DFT results

bare CoSi2(111), ending in a Si-Co-Si trilayer versus amorphous SiO2 with 4.1 OH per nm², initial uptake of Mo(CO)6 with no inhibitor, precursor at 10 Pa
functional: transition-state theory on r2SCAN+rVV10 (no better than guessing on published processes)
remark: this method missed its lab check on sticking probabilities; first steps on ideal surfaces, not a film's selectivity; one patch of a glass that a learned potential made; the slab has a lower form; this approach missed its lab check on selectivity; uptake on CoSi2(111) is rough
log₁₀ of the uptake-rate ratio of CoSi2(111) to SiO2 at 150 °C: 9.8